DFT results

## V_Si near the interface of SiO2 on polar 4H-SiC surfaces (interface model 3), 5.8 Å into the 4H-SiC from interface 1, the Si face, (0001), of 4H-SiC against SiO2, at a site bonded to 4 C
HSE06 results
remark: one site in one model; this method missed its lab check
Franck–Condon level for -2 → -3 above the valence band top of 4H-SiC: 3.29 eV
relaxation energy after the vertical transition from charge -2 to -3: 0.38 eV
Franck–Condon level for -3 → -2 above the valence band top of 4H-SiC: 2.54 eV
relaxation energy after the vertical transition from charge -3 to -2: 0.36 eV
ΔQ (-2/-3): 1.0 amu^½ Å